DFT results

Crystal, Symmetry, Case, Theory, Remark, Result
Ga2AlP3, P3m1, "neutral Ga interstitial, 36-atom cell", rSCAN, doubtful, net spin magnetisation per cell 0.001 μ_B; maximum spin magnetic moment on a single atom 0.000 μ_B
orthorhombic In₃PAs₂ (010) surface, "Imm2, No. 44", 19.2 Å thick film, TPSS, doubtful: it includes the strain energy of another functional's geometry, surface energy σ 0.44 J/m^2
cubic intermetallic Pt₇Cu, "Fm3̄m, No. 225", -, PBE, -, mean density of states in a window of roughly ±0.4 eV centred on EF 1.178 states/eV per atom
orthorhombic WMoN₂ (tungsten molybdenum nitride), "Pmm2, No. 25", -, RPBE, -, mean density of states in a window of roughly ±0.4 eV centred on EF 0.542 states/eV per atom